Calculated properties

* rhombohedral Cr₂Co₄Ga₇ in R-3m, #166, double counting: fixed, bands: r2scan, kelvin: 600: r2SCAN+DMFT at 600 K with a fixed double counting relative change in resistivity for a tenfold reduction in the assumed scattering rate 9 %, DMFT-calculated S²/ρ in the PM phase at 600 K 2.4 μW/(cm K²), κ_el (DMFT, PM phase, T = 600 K) 9.1 W m⁻¹ K⁻¹
* tetragonal V₂Mn₅Co₂Ga₃ in I4mm, #107, double counting: fixed, bands: r2scan, kelvin: 600: r2SCAN+DMFT at 600 K with a fixed double counting relative change in resistivity for a tenfold reduction in the assumed scattering rate 18 %, DMFT-calculated S²/ρ in the PM phase at 600 K 0.4 μW/(cm K²), κ_el (DMFT, PM phase, T = 600 K) 6.9 W m⁻¹ K⁻¹
* DyMnB4 in Pbam, double counting: fixed, bands: r2scan, kelvin: 600: r2SCAN+DMFT at 600 K with a fixed double counting relative change in resistivity for a tenfold reduction in the assumed scattering rate 47 %
* CoPt3 in Cmmm, u: 5.0, double counting: fixed, bands: pbesol, kelvin: 600: PBEsol+DMFT at 600 K with U = 5 eV and a fixed double counting relative change in resistivity for a tenfold reduction in the assumed scattering rate 39 %, DMFT-calculated S²/ρ in the PM phase at 600 K 2.2 μW/(cm K²), κ_el (DMFT, PM phase, T = 600 K) 52.0 W m⁻¹ K⁻¹
* tetragonal BaCr₂P₂ in I4/mmm, #139, double counting: fixed, bands: r2scan, kelvin: 600: r2SCAN+DMFT at 600 K with a fixed double counting relative change in resistivity for a tenfold reduction in the assumed scattering rate 4 %, DMFT-calculated S²/ρ in the PM phase at 600 K 0.0 μW/(cm K²), κ_el (DMFT, PM phase, T = 600 K) 4.6 W m⁻¹ K⁻¹
* rhombohedral Fe₃O₂(O₂)₃ in R-3m, #166: PBEsol+DMFT at 600 K relative change in resistivity for a tenfold reduction in the assumed scattering rate 6 %, κ_el (DMFT, PM phase, T = 600 K) 1.8 W m⁻¹ K⁻¹, DMFT-calculated S²/ρ in the PM phase at 600 K 0.0 μW/(cm K²)
* hexagonal KMn₃ in P6₃/mmc, #194, u: 5.9, double counting: fixed, bands: r2scan, kelvin: 600: r2SCAN+DMFT at 600 K with U = 5.9 eV and a fixed double counting relative change in resistivity for a tenfold reduction in the assumed scattering rate 4 %, DMFT-calculated S²/ρ in the PM phase at 600 K 0.0 μW/(cm K²), κ_el (DMFT, PM phase, T = 600 K) 5.3 W m⁻¹ K⁻¹
* orthorhombic CaVO3 in Pnma, double counting: following, bands: r2scan, kelvin: 600: r2SCAN+DMFT at 600 K relative change in resistivity for a tenfold reduction in the assumed scattering rate 69 %
* tetragonal Ca₂CuN₂ in I4/mmm, #139, double counting: following, bands: r2scan, kelvin: 600: r2SCAN+DMFT at 600 K relative change in resistivity for a tenfold reduction in the assumed scattering rate 89 %
* cubic Ta₂CrCo₂₀B₆ in Fm-3m, #225, double counting: fixed, bands: r2scan, kelvin: 600: r2SCAN+DMFT at 600 K with a fixed double counting relative change in resistivity for a tenfold reduction in the assumed scattering rate 43 %, κ_el (DMFT, PM phase, T = 600 K) 14.8 W m⁻¹ K⁻¹
* rhombohedral Cu₃RuO₆ in R-3, #148: r2SCAN+DMFT at 600 K relative change in resistivity for a tenfold reduction in the assumed scattering rate 10 %, κ_el (DMFT, PM phase, T = 600 K) 4.6 W m⁻¹ K⁻¹, DMFT-calculated S²/ρ in the PM phase at 600 K 1.6 μW/(cm K²)
* triclinic Ta₅Fe₆GeSb₄ in P1, #1: r2SCAN+DMFT at 600 K with a fixed double counting relative change in resistivity for a tenfold reduction in the assumed scattering rate 0.00 %, κ_el (DMFT, PM phase, T = 600 K) 0.1 W m⁻¹ K⁻¹
* cubic BaSrCrWO₆ in F-43m, #216, double counting: following, bands: r2scan, kelvin: 600: r2SCAN+DMFT at 600 K relative change in resistivity for a tenfold reduction in the assumed scattering rate 15 %, DMFT-calculated S²/ρ in the PM phase at 600 K 0.4 μW/(cm K²), κ_el (DMFT, PM phase, T = 600 K) 3.6 W m⁻¹ K⁻¹
* tetragonal SrLaNiO₄ in I4mm, #107, u: 10.0, j: 1.09, double counting: following, bands: r2scan, kelvin: 600: r2SCAN+DMFT at 600 K with U = 10 eV and J = 1.09 eV relative change in resistivity for a tenfold reduction in the assumed scattering rate 24 %, κ_el (DMFT, PM phase, T = 600 K) 3.9 W m⁻¹ K⁻¹
* hexagonal FeZn₃ in P6₃/mmc, #194, j: 0.95, double counting: fixed, bands: r2scan, kelvin: 600: r2SCAN+DMFT at 600 K with J = 0.95 eV and a fixed double counting relative change in resistivity for a tenfold reduction in the assumed scattering rate 12 %, κ_el (DMFT, PM phase, T = 600 K) 10.2 W m⁻¹ K⁻¹
* cubic NaFe₄P₁₂ in Im-3, #204, double counting: fixed, bands: r2scan, kelvin: 600: r2SCAN+DMFT at 600 K with a fixed double counting relative change in resistivity for a tenfold reduction in the assumed scattering rate 43 %, κ_el (DMFT, PM phase, T = 600 K) 7.7 W m⁻¹ K⁻¹